Simulation summary

compound, space group, functional, enthalpy of formation [eV per atom]
Sr2AuP, R-3m, rMS-RPBEl, -0.88